{"compound": "Sc₉Ni₂Pd", "space_group": "Immm", "method": "r2SCAN meta-GGA", "V/N [Å3/atom]": 20}
{"compound": "SrYPb₄", "space_group": "I-4m2", "method": "optB88-vdW", "remark": "doubtful: it relaxed to a cell whose proportions differ from the given one's by over 8%", "V/N [Å3/atom]": 35}
{"compound": "ordered KZnP₀.₅As₀.₅", "space_group": "P-6m2", "method": "vdW-DF3-opt1", "V/N [Å3/atom]": 24}
{"compound": "TaRuAs", "space_group": "F-43m", "method": "r2SCAN meta-GGA", "V/N [Å3/atom]": 17}
{"compound": "Hf3Si2", "space_group": "P4/mbm", "method": "MS-PBEl", "V/N [Å3/atom]": 18}
{"compound": "AgMgInS₃", "space_group": "Cm", "method": "r2SCAN meta-GGA", "V/N [Å3/atom]": 24}
{"compound": "RbLiZnF₆", "space_group": "P312", "system": "+0.75% uniaxial strain along [0001]", "method": "DFT (PBEsol)", "V/N [Å3/atom]": 16}
{"compound": "HfRhNiCu", "space_group": "Pmmm", "system": "+0.8% biaxial strain in the (001) plane", "method": "DFT-LDA", "V/N [Å3/atom]": 13}